DFT results

rev-vdW-DF2 predicts that a LaPtAlSi2(100) slab (space group I4mm, No. 107) (slab thickness = 10.9 Å) has an average DOS within approximately ±0.2 eV of the Fermi level of 0.370 states/eV per atom. PBEsol predicts that a (110) film of La5CS4 (about 13 Å thick ({210} on the underlying cubic axes)) has an average DOS within approximately ±0.2 eV of the Fermi level of 0.435 states/eV per atom. PBEsol predicts that a Mn2Ag2AsS6(110) slab (space group C2/m, No. 12) (slab thickness = 15.2 Å) (remark: not the ground state) has an average DOS within approximately ±0.2 eV of the Fermi level of 0.415 states/eV per atom, a spin polarisation of the electronic states near the Fermi level of -10.45 % and a largest on-site spin moment of 3.107 μ_B. r2SCAN+D3(BJ)-ATM gives a B20 PdGa(001) slab (slab thickness = 7.3 Å) an average DOS within approximately ±0.2 eV of the Fermi level of 0.323 states/eV per atom. PBEsol predicts that a Sc5Bi4Se(110) slab (space group I4/mmm, No. 139) (slab thickness = 11.7 Å) has an average DOS within approximately ±0.2 eV of the Fermi level of 0.298 states/eV per atom. HSE06 predicts that a GaSn2Sb(110) slab (space group I-42d, No. 122) (slab thickness = 6.7 Å) has an average DOS within approximately ±0.2 eV of the Fermi level of 0.164 states/eV per atom. HSEsol gives an Au8Al(101) slab (space group I4/mmm, No. 139) (slab thickness = 10.8 Å) an average DOS within approximately ±0.2 eV of the Fermi level of 0.286 states/eV per atom. HSE06 gives a TiIrGe(001) slab (space group Pnma, No. 62) (slab thickness = 11.0 Å) an average DOS within approximately ±0.2 eV of the Fermi level of 0.382 states/eV per atom. rev-vdW-DF2 predicts that a two-dimensional crystal of TaPt2S3Se3 (space group Cm, No. 8) (2L) has an average DOS within approximately ±0.2 eV of the Fermi level of 0.507 states/eV per atom. HSE06 predicts that the (010) surface of Pt5NiGe3 (space group Amm2) (5.8 Å film) has an average DOS within approximately ±0.2 eV of the Fermi level of 0.307 states/eV per atom. HSE06 predicts that an Ag5Al(010) slab (space group Cmmm, No. 65) (slab thickness = 12.1 Å) (remark: doubtful) has an average DOS within approximately ±0.2 eV of the Fermi level of 0.247 states/eV per atom. HISS predicts that an IrPtGe2(010) slab (space group P21/m, No. 11) (slab thickness = 3.7 Å) has an average DOS within approximately ±0.2 eV of the Fermi level of 0.438 states/eV per atom. LDA gives the (10-10) surface of Mg3Ir2RhIn3 (space group P-62m) (13.2 Å film) an average DOS within approximately ±0.2 eV of the Fermi level of 0.452 states/eV per atom. HISS gives a (11-20) thin film of HgSnBi2 (roughly 9 Å in thickness, a {110} face of the cubic parent, outermost mercury substituted with zinc) (remark: doubtful) an average DOS within approximately ±0.2 eV of the Fermi level of 0.429 states/eV per atom. BEEF-vdW gives Pt4Ag (space group R-3m, No. 166) an average DOS within approximately ±0.2 eV of the Fermi level of 1.372 states/eV per atom. r2SCAN+rVV10 predicts that an orthorhombic dichromium boride(010) slab (slab thickness = 7.3 Å) has an average DOS within approximately ±0.2 eV of the Fermi level of 1.024 states/eV per atom. PBEsol predicts that a CuAl4(0001) slab (space group R-3m, No. 166) (slab thickness = 11.1 Å) has an average DOS within approximately ±0.2 eV of the Fermi level of 0.367 states/eV per atom. PBEsol gives a Mg3La2Zn3(11-20) slab (space group R3m, No. 160) (slab thickness = 7.5 Å) an average DOS within approximately ±0.2 eV of the Fermi level of 0.730 states/eV per atom. WC predicts that a (110) thin film of MnAu8Cu2 (slab thickness of about 8 Å, indexed in the ordered cell, Au atoms nearest the surface replaced with Ag) has an average DOS within approximately ±0.2 eV of the Fermi level of 0.355 states/eV per atom and a largest on-site spin moment of 4.138 μ_B. r2SCAN+D3(BJ)-ATM gives a Ba2Cu2BiS5(010) slab (space group C2/m, No. 12) (slab thickness = 6.0 Å) an average DOS within approximately ±0.2 eV of the Fermi level of 0.500 states/eV per atom. r2SCAN-L predicts that a V5Al2(001) slab (space group C2/m, No. 12) (slab thickness = 6.6 Å) has an average DOS within approximately ±0.2 eV of the Fermi level of 1.248 states/eV per atom. PBEsol gives a Sc3HfCu2(110) slab (space group P4/mmm, No. 123) (slab thickness = 9.0 Å) an average DOS within approximately ±0.2 eV of the Fermi level of 1.151 states/eV per atom. HISS gives a La3Ga2Ge4(010) slab (space group C2/m, No. 12) (slab thickness = 8.5 Å) an average DOS within approximately ±0.2 eV of the Fermi level of 0.292 states/eV per atom. HSE06 predicts that a (100)-oriented surface of IrB (iridium monoboride) (space group Cmcm, No. 63) (slab thickness = 6.0 Å) has an average DOS within approximately ±0.2 eV of the Fermi level of 0.247 states/eV per atom. HISS gives a CaMnFeSi2(100) slab (space group I-4m2, No. 119) (slab thickness = 3.8 Å) (remark: doubtful) an average DOS within approximately ±0.2 eV of the Fermi level of 0.277 states/eV per atom and a spin polarisation of the electronic states near the Fermi level of 33.60 %. PBEsol predicts that the (001) surface of Sc2TaNbGe2 (space group P-4m2) (22.1 Å film) has an average DOS within approximately ±0.2 eV of the Fermi level of 0.873 states/eV per atom. HSEsol predicts that a EuRh2Ge2(100) slab (space group I4/mmm, No. 139) (slab thickness = 4.1 Å) (remark: doubtful) has an average DOS within approximately ±0.2 eV of the Fermi level of 0.401 states/eV per atom. HSE06 predicts that a Ti5Mo3(110) slab (space group P4/mmm, No. 123) (slab thickness = 6.7 Å) has an average DOS within approximately ±0.2 eV of the Fermi level of 0.962 states/eV per atom. r2SCAN gives a Ta3C2(11-20) slab (space group R-3m, No. 166) (slab thickness = 9.4 Å) an average DOS within approximately ±0.2 eV of the Fermi level of 0.561 states/eV per atom. r2SCAN gives a MgLa2P2(100) slab (space group P4/mbm, No. 127) (slab thickness = 11.5 Å) an average DOS within approximately ±0.2 eV of the Fermi level of 0.353 states/eV per atom. HSE06 predicts that a Pd5Zn6(010) slab (space group C2/m, No. 12) (slab thickness = 12.8 Å) has an average DOS within approximately ±0.2 eV of the Fermi level of 0.245 states/eV per atom. PBEsol+SOC gives B1 plutonium antimonide an average DOS within approximately ±0.2 eV of the Fermi level of 3.488 states/eV per atom, a largest on-site spin moment of 4.627 μ_B and a largest magnitude of the atomic orbital moment μ_L of 3.003 μ_B. When it is measured, the ordered moment is 0.75 μB (NaCl type, for Pu, ferromagnetic phase).